DFT results

When ordered Si₀.₁₂₅Ge₀.₈₇₅ in P4̄m2 (-2% [110] uniaxial strain) is calculated with r²SCAN (remark: without LO-TO splitting), the highest zone-center phonon frequency is 404 cm⁻¹.
When calcium metatantalate in P4/mmm is calculated with GAM (remark: without LO-TO splitting), the highest zone-center phonon frequency is 864 cm⁻¹.
We ran GGA-PBEsol on ordered Zn₀.₅Hg₀.₅Se₀.₂₅S₀.₇₅ in P1 (remark: without LO-TO splitting) and found that its highest zone-center phonon frequency is 326 cm⁻¹.
When intermetallic LaFeCo₂ in R3̄m is calculated with SevenNet-0 (machine-learned potential) (remark: without LO-TO splitting), the highest zone-center phonon frequency is 223 cm⁻¹.
We ran r²SCAN on bismuth oxyselenide in I4/mmm (at 10 GPa) (remark: without LO-TO splitting) and found that its highest zone-center phonon frequency is 484 cm⁻¹.
When CdHgO2 in P63/mmc is calculated with GGA-PBEsol (remark: without LO-TO splitting), the highest zone-center phonon frequency is 707 cm⁻¹.
We ran PET-MAD-S 1.6 (machine-learned potential) on ordered Mg₀.₂Zn₀.₈Te in I4̄m2 (remark: without LO-TO splitting) and found that its highest zone-center phonon frequency is 301 cm⁻¹.
We ran GFN1-xTB (tight binding) on ZrPt2Se6 in P-3m1 (at 8 GPa) (remark: without LO-TO splitting) and found that its highest zone-center phonon frequency is 251 cm⁻¹.
When MgY₄Se₇ (magnesium yttrium selenide) in Cm (+3% [010] uniaxial strain) is calculated with GGA-PBEsol (remark: without LO-TO splitting), the highest zone-center phonon frequency is 253 cm⁻¹.
We ran PET-OMat-S (machine-learned potential) on ordered In₀.₇₅Al₀.₂₅As₀.₇₅Sb₀.₂₅ in Pmm2 (remark: without LO-TO splitting) and found that its highest zone-center phonon frequency is 312 cm⁻¹.
We ran GGA-PBEsol on TiGeSi₂O₈ in Immm (-1.6% (001) biaxial strain) (remark: without LO-TO splitting) and found that its highest zone-center phonon frequency is 906 cm⁻¹.
We ran EAM (force field) on γ-TiAl in P4/mmm (+3.6% shear strain between [001] and [110]) (remark: without LO-TO splitting) and found that its highest zone-center phonon frequency is 421 cm⁻¹.
We ran GGA-PBEsol on Ti₃MoSi₂ (titanium molybdenum silicide) in P3̄m1 (remark: without LO-TO splitting) and found that its highest zone-center phonon frequency is 393 cm⁻¹.
When ordered GaTe₀.₂₅Se₀.₅S₀.₂₅ in Pm is calculated with rVV10 (remark: without LO-TO splitting), the highest zone-center phonon frequency is 302 cm⁻¹.
We ran r²SCAN on NiPt5Fe2 in I4/mmm (remark: without LO-TO splitting) and found that its highest zone-center phonon frequency is 228 cm⁻¹.
When ordered In₀.₅Ga₀.₅AlO₃ in R3̄ (-0.5% [0001] uniaxial strain) is calculated with GGA-PBEsol (remark: without LO-TO splitting), the highest zone-center phonon frequency is 689 cm⁻¹.
When ordered Cd₀.₄Hg₀.₄Zn₀.₂Se in Cm (+1.5% biaxial strain in (001), no Poisson relaxation) is calculated with Stillinger-Weber (force field) (remark: without LO-TO splitting), the highest zone-center phonon frequency is 294 cm⁻¹.
We ran PET-OMat-S (machine-learned potential) on Mo3Pt in P2/m (remark: without LO-TO splitting) and found that its highest zone-center phonon frequency is 219 cm⁻¹.
When Mg₃Zn₃HfO₈ (magnesium zinc hafnium oxide) in C2/m is calculated with GGA-PBEsol (remark: without LO-TO splitting), the highest zone-center phonon frequency is 653 cm⁻¹.
When KNbS₃ (potassium niobium sulfide) in R3̄ is calculated with r2SCAN+D3(BJ) (remark: without LO-TO splitting), the highest zone-center phonon frequency is 408 cm⁻¹.
When ordered Ta₀.₅Nb₀.₅As₀.₅P₀.₅ in Pmm2 (-1% (001) biaxial strain) is calculated with r²SCAN (remark: without LO-TO splitting), the highest zone-center phonon frequency is 389 cm⁻¹.
We ran r²SCAN on cadmium carbodiimide in R3̄m (+0.75% [112̄0] uniaxial strain) (remark: without LO-TO splitting) and found that its highest zone-center phonon frequency is 2039 cm⁻¹.
When GeSi₁₁ in P3m1 is calculated with GGA-PBEsol (remark: without LO-TO splitting), the highest zone-center phonon frequency is 499 cm⁻¹.
When MoPt2 in Immm (-1% uniaxial strain along [010]) is calculated with r²SCAN (remark: without LO-TO splitting), the highest zone-center phonon frequency is 182 cm⁻¹.